At the HSE level, Pb4Sr4S4Te3Se (R3m, #160) shows an enthalpy of mixing ΔH_mix from the R3m end members SrPbSSe and SrPbSTe of 8.333 meV/atom.